Computed values

compound, case, method, "shortest interfacial N-W bond, adsorbate N to substrate W [angstrom]"
"pyridine/W(110), clean surface", "coverage 0.88 per nm², intact", rev-vdW-DF2, 2.09